Calculated properties

Compound & Symmetry & Functional & Remark & Total magnetic moment per atom [μB/atom] & experiment \\
\hline
RbAuSe & Cmcm & HSEsol & - & 0.00 & - \\
KTaSe₃ & Pna2₁ & DFT (r2SCAN) & - & 0.00 & - \\
Fe₃Co₄Cu & Im3̄m & DFT (r2SCAN) & - & 2.00 & - \\
BaI₈ & C2/m & DFT-PBE & - & 0.00 & - \\
CsLiWO₄ & Cm & DFT (r2SCAN) & - & 0.00 & - \\
HgZnGeSe4 & I-4 & r2SCAN+rVV10 & - & 0.00 & - \\
Cu2Sb-type Mn₂Sb & - & r2SCAN+rVV10 & the magnetic order is undecided & 0.31 & saturation moment per atom = 0.633 μB \\
NaScSe₂ & R3̄m & r2SCAN+rVV10 & - & 0.00 & - \\
LiGe₂N₃ & Imm2 & DFT (r2SCAN) & - & 0.00 & - \\
Mn(PF₆)F & Imma & r2SCAN+U & - & 0.00 & - \\
SrCN₃H₃ & P6₃/m & DFT-PBE & - & 0.00 & - \\
Zn2Mn3O8 & C2/m & r2SCAN+U & the magnetic order is undecided & 0.69 & - \\
PrMnCo4 & P-6m2 & DFT (r2SCAN) & 4f moments left out & 1.58 & - \\
RhBi₃ & Im3̄ & DFT-PBE & - & 0.00 & - \\
ThOsI & P3̄m1 & r2SCAN+rVV10 & the magnetic order is undecided & 0.06 & - \\
Sr₂ZnMoO₆ & I4/m & DFT (r2SCAN) & - & 0.00 & - \\
LuCuSi & P-6m2 & DFT (r2SCAN) & - & 0.00 & - \\
CeTa₂B₆ & Immm & DFT-PBE & - & 0.00 & - \\
MnPdHg₈ & I4mm & DFT (r2SCAN) & - & 0.00 & - \\
Eu₃Si₂Se₆ & C2/m & r2SCAN+rVV10 & - & 1.91 & - \\
Lu₂ZnZrO₆ & R3 & hybrid DFT (HSE06) & - & 0.00 & - \\
Ba₂TeF₂ & P4/mmm & r2SCAN+rVV10 & - & 0.00 & - \\
Mn2Cr4Te7Se & R3m & DFT (r2SCAN) & - & 1.57 & - \\
BaSr₅O₆ & P4/mmm & hybrid DFT (HSE06) & - & 0.00 & - \\
TlBa₄Cu₃O₈ & I4/mmm & r2SCANh & - & 0.00 & - \\
PaNS & P4/nmm & DFT (r2SCAN) & - & 0.00 & - \\
Cs₃La₂Bi₃ & Pmmn & r2SCAN+rVV10 & - & 0.00 & - \\
BiIn₃Te₆ & Pm & r2SCAN+rVV10 & - & 0.00 & - \\
CoMnF₈ & C2/m & r2SCAN+U & - & 0.40 & - \\
TmIrH₂ & P4/mmm & DFT (r2SCAN) & 4f moments left out & 0.00 & - \\
P₄N₄Cl₈ & I4̄ & r2SCAN+rVV10 & - & 0.00 & - \\
YSc₂Ge & P4/mmm & DFT (r2SCAN) & - & 0.00 & - \\